Calculations on the point defect Bi_{Cd} in zincblende cadmium telluride (charge +1, atom: Cd with 4 Te at 2.82 to 2.88 Å, 4.7 Å from the defect) with r2SCAN yield a Bader charge of Cd (ground state) of 0.59 e and a change in the Bader charge of Cd (from the perfect crystal) of -0.01 e.
Calculations on Cd_{i} migration in Nb4N3 (space group I4/mmm) with r2SCAN yield a Bader charge of Cd (at the transition state) of -0.70 e, a magnetic moment of Cd (at the transition state) of 0 μB, a relaxation volume (at the transition state) of 26.0 Å³, a shortest Cd-Nb distance (at the transition state) of 2.46 Å and a shortest Cd-N distance (at the transition state) of 3.00 Å.